## cubic C14H24Cl12MnN8Nb6 [Fm-3m]
r²SCAN+rVV10 results
per-atom electron population of the occupied N(2p) states: 3.3
band center ε_2p − E_VBM of occupied N states: -5.02 eV
per-atom electron population of the occupied H(1s) states: 0.6
band center ε_1s − E_VBM of occupied H states: -6.81 eV
per-atom electron population of the occupied Cl(3p) states: 5.3
band center ε_3p − E_VBM of occupied Cl states: -5.10 eV

## hexagonal Y2ZrIr3 [P63/mmc]
DFT (r2SCAN) results
400–700 nm absorption cross section per volume of a sphere in water in the small-particle limit: 13 μm²/μm³
700–1350 nm absorption cross section per volume of a sphere in water in the small-particle limit: 4.5 μm²/μm³

## monoclinic KInGa2I4 [P2/m]
r²SCAN+rVV10 results
m*_DOS (electrons): 0.36 m_e
N_C (300 K): 5.4e+18 cm^-3
gap to the next-higher conduction band: 0.16 eV
hole effective mass m_p*: 0.27 m_e
hole DOS mass m_dh: 0.36 m_e
effective density of states in the valence band at 300 K: 5.4e+18 cm^-3

## TiV2C2 [R-3m]
DFT (r2SCAN) results
G: 139 GPa
Young's modulus (Y): 349 GPa
Poisson's ratio ν: 0.25
crystal density: 5.46 g/cm³
hydrostatic bulk modulus: 237 GPa
universal anisotropy factor A_U: 0.48